{"compound": "2H-MoSe2:Br (P63/mmc, [Br] = 5.0×10²⁰ cm⁻³, 1.56% of Se sites)", "system": "layered bulk crystal, periodic neutral dopants, pristine r2SCAN+rVV10 cell, no SOC", "method": "LAK on r²SCAN+rVV10 geometries", "remark": "the same calculation in HSE06 missed its lab check", "calculated change in the band gap (undoped host with as many electrons in jellium) [eV]": 0.001}
{"compound": "two-atom system of uncharged Zn and Cs in free space", "system": "best candidate found for the electronic ground state", "method": "scalar-relativistic r²SCAN", "energy of the next electron configuration found above the lowest (3.25 Å apart) [eV]": 0.27, "energy of the next electron configuration found above the lowest (3.5 Å apart) [eV]": 0.45, "energy of the next electron configuration found above the lowest (3.75 Å apart) [eV]": 0.60}